GeSi (C2/m) by r2SCAN → elastic stiffness C11 135 GPa, elastic stiffness C12 42.9 GPa, elastic stiffness C13 52.7 GPa, elastic stiffness C22 167 GPa, elastic stiffness C23 25.3 GPa, elastic stiffness C33 166 GPa